Calculated properties

Formula; Space group; System; measured; Functional; Remark; Result
ordered Hf0.25Zr0.5Ti0.25Si; Pm; -1% (001) biaxial strain; -; PET-OMAD-S (machine-learned potential); -; volume 16.2 Å³/atom
ordered Sc0.5In0.5N; P-3m1; ε_[0001] = +2.4%, uniaxial; -; PET-MAD-S 1.6 (machine-learned potential); -; volume 12.1 Å³/atom
potassium lanthanum hafnium oxide (KLaHf2O6); P4/mmm; -; -; PW91; doubtful; hole mass (harmonic mean over directions) 1.624 m_e
Ag7In5; Imm2; +2.4% uniaxial strain along [100]; -; revTPSS; -; density of states within about 0.4 eV of the Fermi level 0.260 states/eV per atom
ordered Sn0.25Ge0.25Si0.5O2; Imm2; -1% (010) biaxial strain; -; SevenNet-0 (machine-learned potential); -; "energy relative to the unstrained cell 3.848 meV/atom; mean in-plane stress, positive in tension -6.631 GPa"
ordered Ga0.25Al0.75As0.25Sb0.75; Cm; +2% (100) biaxial strain, out-of-plane dimension fixed; -; DFT (PBEsol); -; "mean distance to the nearest neighbour 2.598 Å; shortest distance from Al to its first shell of neighbours 2.492 Å; longest distance from Al to its first shell of neighbours 2.752 Å"
corundum-type In2O3; R-3c; +2% biaxial strain in the (11-20) plane; unstrained In2O3 (corundum (α), R-3c): optical gap = 3.7 eV; HSE06@PBE; -; calculated band gap 2.46 eV
2H-WSe2; -; +1% (0001) biaxial strain; -; PBE+D3(BJ); -; mean electron effective mass 0.48 m_e
ordered Si0.5Ge0.5; I-4m2; -0.8% (001) biaxial strain; -; PET-OMAD-S (machine-learned potential); -; "energy relative to the unstrained cell 1.076 meV/atom; mean in-plane stress, positive in tension -1.026 GPa"
lithium gallium hafnium oxide (LiGaHf2O6); P4/mmm; fixed LiGaTi2O6 cell; -; DFT (PBE); -; density of states within about 0.2 eV of the Fermi level 0.333 states/eV per atom
Bi4AsO4I; C2/m; ε_[001] = -0.75%, uniaxial; -; r2SCANh; -; calculated band gap 0.95 eV
Pd-Co compound PdCo5; P-6m2; -2.4% (11-20) biaxial strain; -; DFT (PBE); -; calculated band gap 0.00 eV